{"formula": "amorphous In-Ga-O with In:Ga = 2:1", "case": "In atom (bonded to 6 O; 3.51 Å from the defect) at an O vacancy (charge +2; the missing O was bonded to 2 In and 1 Ga; nearest metals In at 2.2 Å, In at 2.2 Å, Ga at 2.9 Å, In at 3.1 Å and Ga at 3.2 Å)", "xc": "DFT (r2SCAN)", "remark": "such values missed their lab check, which had only other elements; a learned potential made the glass", "¹¹⁵In quadrupolar coupling constant C_Q [MHz]": 150, "quadrupole asymmetry parameter η": 0.50}
{"formula": "a-In–Ga–Zn–O with cation ratio In:Ga:Zn = 2:1:1", "case": "In atom (bonded to 6 O at 2.05 to 2.60 Å), defect-free quenched configuration #8", "xc": "r²SCAN with semicore states", "remark": "such values missed their lab check, which had only other elements; a learned potential made the glass", "¹¹⁵In quadrupolar coupling constant C_Q [MHz]": -224}
{"formula": "amorphous In-Ga-O with In:Ga = 1:1", "case": "In atom (bonded to 6 O at 2.05 to 2.35 Å), defect-free quenched configuration #6", "xc": "r²SCAN with semicore states", "remark": "such values missed their lab check, which had only other elements; a learned potential made the glass", "¹¹⁵In quadrupolar coupling constant C_Q [MHz]": 300}
{"formula": "a-In–Ga–Zn–O with cation ratio In:Ga:Zn = 2:3:1", "case": "In atom (bonded to 4 O at 2.05 to 2.14 Å), defect-free quenched configuration #3", "xc": "r²SCAN with semicore states", "remark": "such values missed their lab check, which had only other elements; a learned potential made the glass; the sign means little, as η is near 1", "¹¹⁵In quadrupolar coupling constant C_Q [MHz]": -293}
{"formula": "amorphous In-Zn-O with In:Zn = 2:1", "case": "In atom (bonded to 5 O; to 6 O without the defect; 3.42 Å from the defect) at an O vacancy (charge +2; the missing O was bonded to 3 In; nearest metals In at 2.1 Å, In at 2.5 Å, In at 2.8 Å, Zn at 3.0 Å and Zn at 3.3 Å)", "xc": "HSE06 on r²SCAN geometries", "remark": "such values missed their lab check, which had only other elements; a learned potential made the glass; includes a lasting rearrangement of the glass", "¹¹⁵In quadrupolar coupling constant C_Q [MHz]": 214}
{"formula": "reduced-density amorphous InGaZnO4 (ρ = 5.24 g cm⁻³)", "case": "In atom (bonded to 4 O; to 5 O without the defect; 3.30 Å from the defect) at interstitial H (charge -1; as a hydroxyl; nearest metals Zn at 2.5 Å, Zn at 2.6 Å, In at 2.8 Å, Ga at 2.9 Å and Zn at 3.1 Å)", "xc": "DFT (r2SCAN)", "remark": "such values missed their lab check, which had only other elements; a learned potential made the glass; the structure isn't a minimum in HSE06; metals trap two of the electrons, and in HSE06 such forms are almost never as stable as charge +1", "¹¹⁵In quadrupolar coupling constant C_Q [MHz]": 210, "quadrupole asymmetry parameter η": 0.76}
{"formula": "amorphous In-Ga-O with In:Ga = 1:2", "case": "In atom (bonded to 7 O at 2.08 to 2.62 Å), defect-free quenched configuration #7", "xc": "r²SCAN with semicore states", "remark": "such values missed their lab check, which had only other elements; a learned potential made the glass", "¹¹⁵In quadrupolar coupling constant C_Q [MHz]": -262}
{"formula": "a-In–Ga–Zn–O with cation ratio In:Ga:Zn = 2:1:2", "case": "In atom (bonded to 5 O and 1 H; to 5 O without the defect; 2.00 Å from the defect) at an O vacancy holding two H (charge 0; as two H on metals; the missing O was bonded to 1 In, 1 Ga and 1 Zn; nearest metals Ga at 1.7 Å, Zn at 2.1 Å, In at 2.2 Å, Zn at 3.4 Å and Ga at 3.5 Å)", "xc": "HSE06 on r²SCAN geometries", "remark": "such values missed their lab check, which had only other elements; a learned potential made the glass", "¹¹⁵In quadrupolar coupling constant C_Q [MHz]": 168}
{"formula": "amorphous In-Ga oxide (In:Ga = 1:5)", "case": "In atom (bonded to 6 O; 2.83 Å from the defect) at interstitial H (charge -1; as H on metal; nearest metals Ga at 1.5 Å, Ga at 2.6 Å, Ga at 2.7 Å, In at 2.8 Å and Ga at 3.1 Å)", "xc": "DFT (r2SCAN)", "remark": "such values missed their lab check, which had only other elements; a learned potential made the glass; usually not the lowest form at this charge; includes a lasting rearrangement of the glass", "¹¹⁵In quadrupolar coupling constant C_Q [MHz]": -148, "quadrupole asymmetry parameter η": 0.77}
{"formula": "amorphous In-Ga-Zn oxide (In:Ga:Zn = 2:1:3)", "case": "In atom (bonded to 5 O; to 6 O without the defect; 3.37 Å from the defect) at interstitial H (charge -1; as H on metal; nearest metals Zn at 1.7 Å, Zn at 1.7 Å, Zn at 2.6 Å, Zn at 2.7 Å and Zn at 3.0 Å)", "xc": "DFT (r2SCAN)", "remark": "such values missed their lab check, which had only other elements; a learned potential made the glass; usually not the lowest form at this charge; includes a lasting rearrangement of the glass", "¹¹⁵In quadrupolar coupling constant C_Q [MHz]": 218, "quadrupole asymmetry parameter η": 0.61}
{"formula": "amorphous In-Zn-O with In:Zn = 5:1", "case": "In atom (bonded to 5 O; to 4 O without the defect; 3.65 Å from the defect) at an O vacancy (charge +2; the missing O was bonded to 3 In; nearest metals In at 2.5 Å, In at 2.6 Å, In at 2.6 Å, In at 3.4 Å and In at 3.4 Å)", "xc": "DFT (r2SCAN)", "remark": "such values missed their lab check, which had only other elements; a learned potential made the glass", "¹¹⁵In quadrupolar coupling constant C_Q [MHz]": 307, "quadrupole asymmetry parameter η": 0.81}
{"formula": "a-In–Ga–Zn–O with cation ratio In:Ga:Zn = 3:1:1", "case": "In atom (bonded to 5 O; 3.31 Å from the defect) at an O vacancy holding one H (charge +1; as H on metal; the missing O was bonded to 2 In, 1 Ga and 1 Zn; nearest metals Ga at 1.8 Å, Zn at 2.3 Å, In at 2.6 Å, In at 2.9 Å and In at 3.1 Å)", "xc": "LAK on r²SCAN geometries", "remark": "such values missed their lab check, which had only other elements; a learned potential made the glass; the sign means little, as η is near 1", "¹¹⁵In quadrupolar coupling constant C_Q [MHz]": 121}